Calculated properties

Formula  Symmetry  Method  Result
PdSe2I6  P-1  r2SCAN+rVV10  field gradient Vzz (Se) -40.2 ×10²¹ V/m²; field gradient's asymmetry (Se) 0.60
KBaNbSe4  P21/m  r2SCAN+rVV10  field gradient Vzz (K) 0.34 ×10²¹ V/m²; field gradient's asymmetry (K) 0.49; quadrupole coupling size (K) 0.501 MHz; highest NQR line (K) 0.260 MHz; field gradient Vzz (Ba) -5.32 ×10²¹ V/m²; field gradient's asymmetry (Ba) 0.91
Sr3Zn2In9  Immm  r2SCAN  field gradient Vzz (Zn) 1.77 ×10²¹ V/m²; field gradient's asymmetry (Zn) 0.03; quadrupole coupling size (Zn) 5.22 MHz; highest NQR line (Zn) 1.57 MHz
Pd3Au2Ge  Cmmm  r2SCAN  field gradient Vzz (Ge) -2.85 ×10²¹ V/m²; field gradient's asymmetry (Ge) 0.51; quadrupole coupling size (Ge) 13.5 MHz; highest NQR line (Ge) 2.20 MHz
Y3Mg3RhCuAu  P-6  r2SCAN  field gradient Vzz (Rh) 11.0 ×10²¹ V/m²; field gradient's asymmetry (Rh) 0.00; field gradient Vzz (Cu) 0.77 ×10²¹ V/m²; field gradient's asymmetry (Cu) 0.00; quadrupole coupling size (Cu) 4.10 MHz; highest NQR line (Cu) 2.05 MHz
U2Pd2In  P4/mbm  r2SCAN  field gradient Vzz (Pd) 10.2 ×10²¹ V/m²; field gradient's asymmetry (Pd) 0.92; quadrupole coupling size (Pd) 163 MHz; highest NQR line (Pd) 43.8 MHz; field gradient Vzz (In) 4.50 ×10²¹ V/m²; field gradient's asymmetry (In) 0.00
C14H11ClN4O2S  P-1  r2SCAN+rVV10  field gradient Vzz (S) 6.11 ×10²¹ V/m²; field gradient's asymmetry (S) 0.31; quadrupole coupling size (S) 10.3 MHz; highest NQR line (S) 5.21 MHz; field gradient Vzz (Cl) 35.5 ×10²¹ V/m²; field gradient's asymmetry (Cl) 0.15
Sc2FeCoGa4  Pm  r2SCAN  field gradient Vzz (Fe) 4.50 ×10²¹ V/m²; field gradient's asymmetry (Fe) 0.37; field gradient Vzz (Co) 4.45 ×10²¹ V/m²; field gradient's asymmetry (Co) 0.33; quadrupole coupling size (Co) 45.2 MHz; highest NQR line (Co) 9.58 MHz
CaZn2  Fd-3m  r2SCAN  field gradient Vzz (Ca) 0.00 ×10²¹ V/m²; field gradient Vzz (Zn) 0.68 ×10²¹ V/m²; field gradient's asymmetry (Zn) 0.00; quadrupole coupling size (Zn) 2.01 MHz; highest NQR line (Zn) 0.604 MHz
Ba2Pd4GeBi3  P-4m2  r2SCAN+rVV10  field gradient Vzz (Ba) -0.91 ×10²¹ V/m²; field gradient's asymmetry (Ba) 0.22; quadrupole coupling size (Ba) 5.22 MHz; highest NQR line (Ba) 2.63 MHz; field gradient Vzz (Ge) -9.33 ×10²¹ V/m²; field gradient's asymmetry (Ge) 0.00
Nb2RhSi2  C2/m  r2SCAN  field gradient Vzz (Rh) 3.82 ×10²¹ V/m²; field gradient's asymmetry (Rh) 0.46
CsAgTiO3  C2/c  r2SCAN  field gradient Vzz (Cs) -13.2 ×10²¹ V/m²; field gradient's asymmetry (Cs) 0.07; quadrupole coupling size (Cs) 1.09 MHz; highest NQR line (Cs) 0.234 MHz; field gradient Vzz (Ag) -20.8 ×10²¹ V/m²; field gradient's asymmetry (Ag) 0.32